DFT-r2SCAN gives In2O2(CO3) (Cm) a net magnetization of 0.00 Bohr magnetons per atom.

r2SCAN+rVV10 predicts that Ba₂Sr₂Mo₃O₁₀ (I4/mmm, tetragonal) has an E_form of -2.75 eV atom⁻¹.

DFT-HSE06 gives NaN₃ (Cmce, orthorhombic) a calculated Eg (direct) of 5.36 eV.

DFT-r2SCAN gives LaIrZnGe₂ (P4/nmm, tetragonal) a ρ_calc of 9.23 g/cm³, a ΔE vs. competing phases of -15 meV atom⁻¹, a cohesive energy per atom of 4.81 eV atom⁻¹ and a DOS(EF) of 0.40 per eV per atom.

r2SCAN+rVV10 gives Na₃SmBr₆ (R3̄, rhombohedral) (remark: 4f moments left out) a net magnetization of 0.00 Bohr magnetons per atom.

RPBE predicts that the (100) surface plane of B1 TiC has an activation barrier Ea for dissociating gaseous H₂ on the surface, calculated with the RPBE functional of 0.91 eV, an ETS for H₂ dissociation in RPBE of 0.91 eV and a RPBE energy of H₂ fragments coadsorbed on neighboring sites of 0.89 eV.

r2SCAN+rVV10 predicts that Cd3PCl3 (P-3m1) has an E_form of -0.97 eV atom⁻¹.

derived from our DFT code (HSE06), and from the study of doping limits (r2SCAN+rVV10, against HSE06's band edges) gives K2PtBr4 (P4/mmm) an energy span from the hole-doping limit to the electron-doping limit of 1.64 eV.

Our DFT code (PBEsol) gives BN: monolayer hexagonal BN with 1 O added, and 2 B and 1 N removed, structure a2e018 an energy referenced to the starting point of -1.74 eV.

DFT-r2SCAN predicts that the (001) surface plane of CsW₂As₂ (I4/mmm, tetragonal) has an E_surf of 0.29 J m⁻².

the learned potential PET-MAD (on structures that it relaxed and DFT didn't) gives Hg₄OF₆ (P6₃mc, hexagonal) (ion: F, by: vacancy) a F vacancy migration barrier from a machine-learned potential of 0.37 eV and an activation energy for fluorine migration in all three dimensions by the vacancy mechanism, from a machine-learned interatomic potential of 0.41 eV.

DFT-r2SCAN predicts that the (123̄2) surface plane of TbNi₁₂B₆ (R3̄m, rhombohedral) (non-spin-polarized) has an E_surf of 2.31 J m⁻².

Our DFT code (r2SCAN) gives 20% GaSe-alloyed InSe:Cd (N_Cd = 10^17 cm⁻³, T_growth = 325 °C, anion share = 1) a log₁₀ of the free-hole density nh in cm⁻³ of 16.92 and a solute supersaturation Δμ of 0.350 eV.

the study of a defect (r2SCAN, against HSE06's band edges) gives hydrogen in an interstitial position (Hᵢ) in CaSnO₃ (Pnma, orthorhombic) an E_f(defect) at EF = (EV + EC)/2 for the most favorable chemical potentials of 0.10 eV.

DFT-r2SCAN gives HfO2: polar orthorhombic HfO2 with 1 N, 1 Ti and 1 H added, and 1 Hf and 2 O removed, in charge state +2, structure 1f8fb3 an energy referenced to the starting point of -0.92 eV.

PBE segregation energy in McLean's isotherm gives 0.3% Y-doped Al with 200 nm grains and Σ5(310) GBs a solute concentration within the grains of 0.236 at%.

VASP (PBEsol with hybrid band edges) predicts that zinc-doped GaP with a dopant concentration of 10^17.05 cm⁻³, grown at 800 °C and anion share 0.7 (remark: in holes, at the solubility limit) has a log10 of the doping limit in cm⁻³ of 18.88.

DFT-r2SCAN gives Pa₂Ni₈P (Amm2, orthorhombic) a ρ_calc of 10.78 g/cm³, a ΔE vs. competing phases of 0 meV atom⁻¹, a cohesive energy per atom of 5.38 eV atom⁻¹ and a DOS(EF) of 0.70 per eV per atom.

DFT-r2SCAN predicts that ZrGa₂ (Cmcm, orthorhombic) has a modulus of rigidity of 55 GPa and a tensile modulus of 142 GPa.

DFT-r2SCAN predicts that BaCo2Ge2 (I4/mmm) has a ρ_calc of 6.79 g/cm³ and a DOS(EF) of 0.30 per eV per atom.

r2SCAN, against HSE06's band edges gives hydrogen in an interstitial position (Hᵢ) in NaB₅C (P4mm, tetragonal) a donor ionization energy of 0.61 eV, an interstitial hydrogen acceptor energy EA − EV of 1.31 eV and a depth of the deepest CTL from the closest band edge of 0.61 eV.

r2SCAN+rVV10 predicts that K₃Au₃As₂ (R3̄m, rhombohedral) has a net magnetization of 0.00 Bohr magnetons per atom.

DFT-r2SCAN gives the (031) surface plane of Pt2Mo-type MoNi₂ (non-spin-polarized) an E_surf of 2.75 J m⁻².

Our DFT code (PBE) predicts that the Rh₃Au overlayer on Ir(111) (+1.5% strain, 200 °C) has a d-band center of -1.84 eV, a lowest swap energy with the first subsurface layer of 0.24 eV, a C–O stretching mode of atop-bound CO of 2028 1/cm, a desorption temperature of 533 K and a degree of surface coverage by CO of 0.50 ML.